First-principles data

When the (100) surface of W4Mo in I4/m (10.6 Å film) is calculated with hybrid DFT (HSE06) (remark: doubtful: it includes the strain energy of another functional's geometry), the specific surface energy is 4.1 J m⁻².
We ran DFT (PBEsol) on the point defect Mn_{Nb} in HfNb2Mo3 in P4/mmm (1-in-8 replacement) and found that its DOS within ~0.4 eV of EF is 0.901 states/eV per atom.
We ran DFT (PBEsol) on Pb3CdS2Se2 in R-3m and found that its effective mass of electrons is 0.21 mₑ.
When the point defect V_{Ni} (q = 0) (11-fold site) in TiNi5Si in P4/mmm (28-atom supercell, referenced to the pure elements) is calculated with hybrid DFT (HSE06) (remark: doubtful: it includes the strain energy of another functional's geometry), the energy of formation is 1.9 eV.
When the (110) surface of V4MnAl in P4/mmm (8.4 Å film) is calculated with hybrid DFT (HSE06), the DOS within ~0.2 eV of EF is 0.719 states/eV per atom.
We ran DFT (PBEsol) on MnCoCdSi in P4mm and found that its mean atomic volume is 13 Å3/atom.
When the point defect P_{As} (site 2 of 5) in BeAs2 in C2/c (1-in-16 replacement) is calculated with LAK (remark: doubtful: it includes the strain energy of another functional's geometry), the energy of substitution is -0.1 eV.
When Ir2AuTe4 in Fd-3m is calculated with optB88-vdW, the DOS within ~0.4 eV of EF is 0.398 states/eV per atom.
When the point defect In_{Si} in SiS2 in P21/c (1-in-12 replacement) is calculated with r2SCAN+D4, the total spin moment per cell is 1 μB and the maximum site-projected spin moment is 0.159 μB.
When Fe substituting for Pt in PtCu3 in Pm-3m (25% Fe) is calculated with HISS (remark: doubtful: the run may have ended in a false, metastable or unconverged electronic or spin state), the DOS within ~0.4 eV of EF is 0.210 states/eV per atom, the spin polarization P close to the Fermi level is -18.59 %, the total spin moment per cell is 3.446 μB and the maximum site-projected spin moment is 3.124 μB.
When the point defect Rh_{Ag} in Ti2Ag in I4/mmm (1-in-9 replacement) is calculated with hybrid DFT (HSE06), the energy of substitution is -1.5 eV.
When Pd3Bi3Sb in R-3 is calculated with DFT (PBEsol), the DOS within ~0.4 eV of EF is 0.477 states/eV per atom.
When the (110) face of MgPtPdAl in F-43m (8.7 Å thick film) is calculated with mBEEF (remark: doubtful: it includes the strain energy of another functional's geometry), the specific surface energy is 1.3 J m⁻².
When the (100) face of Nb4W5 in I4/mmm (19.2 Å thick film) is calculated with DFT (r2SCAN), the specific surface energy is 3.8 J m⁻².
We ran HISS on the (001) surface of FeNi2 in Cmcm (7.0 Å film) (remark: doubtful: the cells may be in different spin or electronic states, so their differences needn't come from the stated change) and found that its net magnetic moment μ is 1.7 μB per atom.
We ran HISS on the (010) face of WMoGe2Si2 in Amm2 (6.9 Å thick film) and found that its calculated energy band gap is 0.0 eV.